manganese(II) molybdate [P-421m, no. 113] was studied in r2SCAN+U, where its energy by which the lowest altermagnetic ordering is favored over its best non-AM competitor equals -98.6 meV per magnetic atom.
Within r2SCAN meta-GGA, CaMgRh2O5 [P21/m, no. 11] is found to have a volume per atom of 10.6 Å^3/atom.